formula	symmetry	theory	result
CaP	P-6m2	HSE	calculated E_g^dir 1.76 eV; calculated band gap including spin-orbit coupling 0.93 eV
K2PbZrS4	P2/m	r2SCAN+rVV10	calculated E_g^dir 0.88 eV; calculated band gap including spin-orbit coupling 0.66 eV
TiVO4	C2	HSE	calculated E_g^dir 1.96 eV
FrY2F7	Cmmm	HSE	calculated E_g^dir 8.70 eV; calculated band gap including spin-orbit coupling 8.12 eV; calculated E_g^dir (with SOC) 8.36 eV
Cs2Np2SnSe6	C2/m	HSE	calculated E_g^dir 1.46 eV
C6H15Cl2N	P-1	HSE	calculated E_g^dir 6.09 eV; calculated band gap including spin-orbit coupling 6.07 eV
Y2InCl7	Pnma	HSE	calculated E_g^dir 4.84 eV; calculated band gap including spin-orbit coupling 4.69 eV
CuVF6	I4/mmm	HSE	calculated E_g^dir 3.46 eV